DFT results

| Compound | Symmetry | Theory | Remark | top zone-centre optical mode [cm-1] |
|---|---|---|---|---|
| Li2BaTiO4 | I-42m, No. 121 | PBEsol+U | without LO-TO splitting | 691 |
| Ta5Cr | C2/m, No. 12 | DFT-HSE06 | without LO-TO splitting | 263 |